Q: What does scalar-relativistic ωB97M-V give for an isolated pair of neutral Na atoms (lowest electronic state found, relative to the separate atoms) (remark: not checked against measurements)?
A: The interaction energy (1.4 Å apart) is 5.644 eV, the interaction energy (1.5 Å apart) is 3.802 eV, the interaction energy (1.6 Å apart) is 2.597 eV, the interaction energy (1.8 Å apart) is 1.181 eV, the interaction energy (2 Å apart) is 0.386 eV and the interaction energy (2.2 Å apart) is -0.121 eV.

Q: What does ωB97M-V//ωB97X-D3(BJ) give for the gas-phase DEA reaction TaCl5(OH2) + e⁻ → TaCl4(OH2) + Cl⁻ (remark: not checked against measurements)?
A: The thermochemical threshold energy at 0 K is -0.04 eV.